Computed values

| compound | case | functional | remark | result |
|---|---|---|---|---|
| cation-codoped polar orthorhombic HfO2 containing Gd (12.5% of cation sites) and Nb (12.5% of cation sites) | zero pressure, one Hf24Gd4Nb4O64 SQS | HSE06 on r²SCAN+rVV10 geometries | not checked against measurements; 4f levels left out | theoretical band gap (counting any defect levels) 4.54 eV |
| w-GaN with a 180° domain wall on (31-40) | IDB* structure, kink-kink separation 3.5 cells, kink-mediated wall motion using the existing kinks, ε_biax = -3% (⊥ polar axis) | HSE06 on r²SCAN+rVV10 geometries | not checked against measurements; small changes of the gap are unreliable | theoretical band gap (of a single domain, on the supercell's k-mesh) 3.33 eV; theoretical band gap (with the walls, on the supercell's k-mesh) 3.43 eV; valence band edge relative to a single domain's -0.03 eV; conduction band edge relative to a single domain's 0.07 eV |
| polar orthorhombic (Pca21) Hf0.5Zr0.5O2 with Mg on 3.12% of the cation sites and compensating vacancies on 1.56% of the O sites | epitaxially strained to the (111) plane of the polar phase at -3% biaxial strain, in its own lowest-energy orientation, single Zr16Hf15MgO63 SQS | HSE06 on r²SCAN+rVV10 geometries | not checked against measurements | theoretical band gap (counting any defect levels) 5.31 eV |
| Sr3Ti2O7 in the Ruddlesden-Popper structure | (001) layer biaxially strained by +0.5%, I4/mmm space group | HSE06 on r²SCAN+rVV10 geometries | not checked against measurements | theoretical band gap 3.44 eV |
| perovskite CaTiO3 with 3 Hf for Ti in 8 formula units | one quasi-random cell, stress-free, space group P1 | r²SCAN+rVV10 | not checked against measurements | theoretical band gap 2.94 eV |
| Pca2₁ HfO2 with 3.12% Si on the cation sites | zero pressure, one Hf31SiO64 SQS | HSE06 | not checked against measurements | theoretical band gap (counting any defect levels) 6.10 eV |
| tetragonal (P42/nmc) HfO2 co-doped with 6.25 at.% Al and 6.25 at.% Nb (cation basis) | zero pressure, one Hf28Al2Nb2O64 SQS | HSE06 on r²SCAN+rVV10 geometries | not checked against measurements; the tetragonal cell is distorted, and is tetragonal only on average | theoretical band gap (counting any defect levels) 4.74 eV |
| a 5-layer stack of BN in Ab Bc Ab Ca Ac stacking | sites lettered from the bottom, anions in capitals | HSE06 on r²SCAN+rVV10 geometries | not checked against measurements | theoretical band gap 5.51 eV |
| tetragonal (P42/nmc) ZrO2 doped with 12.5 at.% Ce (cation basis) | epitaxially strained to the (001) plane of the polar phase at +2% biaxial strain, in its own lowest-energy orientation, single Zr28Ce4O64 SQS | HSE06 on r²SCAN+rVV10 geometries | not checked against measurements; the tetragonal cell is distorted, and is tetragonal only on average | theoretical band gap (counting any defect levels) 4.01 eV |
| Ca3Zr2O7 in the Ruddlesden-Popper structure | (001) film at +2% biaxial strain, space group Cmc21 | PBEsol | not checked against measurements | theoretical band gap 3.88 eV |
| La-doped wurtzite Al0.83Sc0.17N with La on 8.33% of cation sites | zero pressure, one Al36Sc8La4N48 SQS | HSE06 on r²SCAN+rVV10 geometries | this method missed its lab check | theoretical band gap (counting any defect levels) 3.73 eV |
| lanthanum-doped Hf0.5Zr0.5O2, antipolar orthorhombic phase (Pbca), 6.25% of cation sites doped, 1.56% of oxygen sites vacant as compensation | epitaxially strained to the (001) plane of the polar phase at -3% biaxial strain, in its own lowest-energy orientation, single Hf15Zr15La2O63 SQS | HSE06 on r²SCAN+rVV10 geometries | not checked against measurements | theoretical band gap (counting any defect levels) 5.17 eV |
| h-BN-like ZnO with 33.3% Mg substitution on the cation sublattice, layers constrained to be planar | epitaxially strained to the (0001) plane of the wurtzite phase at +3% biaxial strain, single Zn32Mg16O48 SQS | r2SCAN | the same calculation in HSE06 missed its lab check | theoretical band gap (counting any defect levels) 2.26 eV |
| P42/nmc Hf0.5Zr0.5O2 containing 12.5 cation% Gd, 6.25 cation% Ti and compensating vacancies on 3.12% of O sites | zero pressure, one Hf13Zr13Gd4Ti2O62 SQS | PBEsol | not checked against measurements; the tetragonal cell is distorted, and is tetragonal only on average; 4f levels left out | theoretical band gap (counting any defect levels) 3.38 eV |
| Pca2₁ ZrO2 with 12.5% Ti on the cation sites | stress-free cell, one SQS of composition Zr28Ti4O64, uniform +P to -P reversal, polar ↔ spacer layers | HSE06 on r²SCAN+rVV10 geometries | the band's highest image may be no saddle; another path to the same state is lower | theoretical band gap (at the transition state) 5.04 eV |
| perovskite CaTiO3 | (001) film at -2% biaxial strain, space group Pm | HSE06 on r²SCAN+rVV10 geometries | not checked against measurements | theoretical band gap 4.19 eV |
| polar orthorhombic (Pca21) Hf0.5Zr0.5O2 with Ga on 12.5% of the cation sites and compensating vacancies on 3.12% of the O sites | (111) film, in-plane biaxial strain +2%, a single quasi-random Hf14Zr14Ga4O62 configuration | HSE06 on r²SCAN+rVV10 geometries | not checked against measurements; the polar phase is strongly distorted | theoretical band gap (counting any defect levels) 5.24 eV |
| zinc blende AlN co-doped with 4.17% Mg and 4.17% Hf on the cation sites | zero pressure, one Al44Mg2Hf2N48 SQS | r2SCAN | the same calculation in HSE06 missed its lab check | theoretical band gap (counting any defect levels) 2.81 eV |
| periodic (100) heterostructure of rutile-structured TiO2 and HfO2 | 2 and 1 cation planes in turn, stress-free, space group Pnn2 | HSE06 on r²SCAN+rVV10 geometries | not checked against measurements; the rutile cell can't hold a distortion that may lower it | theoretical band gap 3.78 eV |
| antipolar Pbca phase of HfO2 with 6.25% Ce substitution on the cation sublattice | epitaxially strained to the (001) plane of the polar phase at +2% biaxial strain, in its own lowest-energy orientation, single Hf30Ce2O64 SQS | HSE06 on r²SCAN+rVV10 geometries | not checked against measurements | theoretical band gap (counting any defect levels) 4.04 eV |
| AbA/BaB/AbA-stacked 3-layer WS2 | registry given bottom first, anions in caps | HSE06 on r²SCAN+rVV10 geometries | not checked against measurements | theoretical band gap 1.81 eV |
| 4H polytype of PbTiO3 | stress-free, space group Cmc21 | HSE06 on r²SCAN+rVV10 geometries | not checked against measurements; functionals give different forms of the 4H hexagonal cell; the 4H hexagonal cell's phonons weren't tested | theoretical band gap 3.67 eV |
| aluminum and vanadium co-doped HfO2, monoclinic P21/c polymorph, 3.12% and 3.12% of cation sites respectively | zero pressure, one Hf30AlVO64 SQS | HSE06 | not checked against measurements | theoretical band gap (counting any defect levels) 3.34 eV |
| aluminum-doped ZrO2, antipolar orthorhombic phase (Pbca), 6.25% of cation sites doped, 1.56% of oxygen sites vacant as compensation | zero pressure, one Zr30Al2O63 SQS | HSE06 on r²SCAN+rVV10 geometries | not checked against measurements | theoretical band gap (counting any defect levels) 5.26 eV |
| cobalt-doped tetragonal Hf0.5Zr0.5O2 (space group P42/nmc) with Co on 9.38% of its cation sites and compensating vacancies on 4.69% of its O sites | zero pressure, one Zr15Hf14Co3O61 SQS | PBEsol | not checked against measurements | theoretical band gap (counting any defect levels) 0.45 eV |
| perovskite SrTiO3 with 1 Al for Ti and 1 Ta for Ti in 8 formula units | lowest arrangement found, stress-free, space group Pm | DD-PBE0 on r²SCAN+rVV10 geometries | not checked against measurements | theoretical band gap 3.48 eV |
| polar orthorhombic (Pca21) Hf0.5Zr0.5O2 with Ca on 3.12% of the cation sites and compensating vacancies on 1.56% of the O sites | (001) film, in-plane biaxial strain +3%, a single quasi-random Zr16Hf15CaO63 configuration | r²SCAN+rVV10 | not checked against measurements | theoretical band gap (counting any defect levels) 3.87 eV |
| polar orthorhombic (Pca21) ZrO2 with Ti on 12.5% of the cation sites | (111) film at 0% biaxial strain, one quasi-random Zr28Ti4O64 cell | HSE06 on r²SCAN+rVV10 geometries | not checked against measurements | theoretical band gap (counting any defect levels) 4.61 eV |
| perovskite polymorph of KTaO3 | (001) film at +2% biaxial strain, space group Amm2 | r²SCAN+rVV10 | not checked against measurements | theoretical band gap 2.85 eV |
| the 180° domain wall on (110) in tetragonal KNbO3 | at -2% biaxial strain across the polar axis | HSE06 on r²SCAN+rVV10 geometries | not checked against measurements | theoretical band gap (of a single domain, on the supercell's k-mesh) 3.08 eV; theoretical band gap (with the walls, on the supercell's k-mesh) 3.06 eV; valence band edge relative to a single domain's 0.00 eV; conduction band edge relative to a single domain's -0.01 eV |
| polar orthorhombic (Pca21) Hf0.5Zr0.5O2 with Sc on 6.25% of the cation sites and compensating vacancies on 1.56% of the O sites | epitaxially strained to the (111) plane of the polar phase at 0% biaxial strain, in its own lowest-energy orientation, single Hf15Zr15Sc2O63 SQS | LDA | not checked against measurements | theoretical band gap (counting any defect levels) 3.45 eV |
| In-doped wurtzite AlN with In on 16.7% of cation sites | (0001) film, in-plane biaxial strain -1%, a single quasi-random Al40In8N48 configuration | HSE06 on r²SCAN+rVV10 geometries | this method missed its lab check | theoretical band gap (counting any defect levels) 4.26 eV |